Computed values

Crystal; Symmetry; Case; Theory; Remark; Result
corundum (alumina); -; H_i-Ge_Al pair, charge -2, C3 symmetry, atom: the defect's H, with 1 Ge and 1 Al as neighbours; r2SCAN; -; "largest principal self-force constant with all other atoms frozen 21.9 eV/Å²; self-force constant along the middle principal axis with the rest of the lattice frozen 5.22 eV/Å²; minimum principal value of the onsite force-constant tensor Φ_ii (all other atoms clamped) 5.18 eV/Å²; harmonic zero-point energy difference (H minus D) 86 meV"
monoclinic hafnium oxide; -; H_i-C_O pair, charge -1, at a 4-fold site of O, C1 symmetry, atom: the defect's H, with 1 C and 3 Hf as neighbours; r2SCAN; -; "largest principal self-force constant with all other atoms frozen 29.3 eV/Å²; self-force constant along the middle principal axis with the rest of the lattice frozen 4.42 eV/Å²; minimum principal value of the onsite force-constant tensor Φ_ii (all other atoms clamped) 1.08 eV/Å²; harmonic zero-point energy difference (H minus D) 79 meV"
Si2N2O (disilicon dinitride oxide); Cmc2_1; V_O-F_O pair, charge +1, C1 but nearly Cs symmetry, atom: the defect's F, with 2 Si as neighbours; r2SCAN; -; "largest principal self-force constant with all other atoms frozen 14.7 eV/Å²; self-force constant along the middle principal axis with the rest of the lattice frozen 5.02 eV/Å²; minimum principal value of the onsite force-constant tensor Φ_ii (all other atoms clamped) 3.82 eV/Å²"
alpha-quartz SiO2; P3221; Ge on Si's site next to N on O's site, charge +1, C1 symmetry, atom: the defect's N, with 1 Si and 1 Ge as neighbours; r2SCAN; -; "largest principal self-force constant with all other atoms frozen 31.3 eV/Å²; self-force constant along the middle principal axis with the rest of the lattice frozen 5.83 eV/Å²; minimum principal value of the onsite force-constant tensor Φ_ii (all other atoms clamped) 3.86 eV/Å²"
zinc-blende SiGe; -; V_Si-B_Si pair, an ordered alloy, charge -1, Cs symmetry, atom: the defect's B, with 4 Ge as neighbours; r2SCAN; "a nearby empty level may soften the modes too much; another spin is lower in r2SCAN"; "largest principal self-force constant with all other atoms frozen 12.1 eV/Å²; self-force constant along the middle principal axis with the rest of the lattice frozen 11.5 eV/Å²; minimum principal value of the onsite force-constant tensor Φ_ii (all other atoms clamped) 8.73 eV/Å²"
diamond cubic silicon; Fd-3m; H_i-C_Si pair, charge -1, C3v symmetry, atom: the defect's H, with 1 C as neighbours; r2SCAN; -; "largest principal self-force constant with all other atoms frozen 17.3 eV/Å²; self-force constant along the middle principal axis with the rest of the lattice frozen 3.49 eV/Å²; minimum principal value of the onsite force-constant tensor Φ_ii (all other atoms clamped) 3.47 eV/Å²; harmonic zero-point energy difference (H minus D) 73 meV"
β-gallium oxide; -; H_i-Si_Ga pair, charge 0, at a 4-fold site of Ga, C1 symmetry, atom: the defect's Si, with 1 H and 4 O as neighbours; r2SCAN; -; "largest principal self-force constant with all other atoms frozen 35.8 eV/Å²; self-force constant along the middle principal axis with the rest of the lattice frozen 32.9 eV/Å²; minimum principal value of the onsite force-constant tensor Φ_ii (all other atoms clamped) 29.6 eV/Å²"
monoclinic ZrO2; P21/c; C on O's site next to Si on Zr's site, charge +4, at a 3-fold site of O, C1 symmetry, atom: the defect's Si, with 4 O and 1 C as neighbours; r2SCAN; -; "largest principal self-force constant with all other atoms frozen 43.3 eV/Å²; self-force constant along the middle principal axis with the rest of the lattice frozen 30.0 eV/Å²; minimum principal value of the onsite force-constant tensor Φ_ii (all other atoms clamped) 22.3 eV/Å²"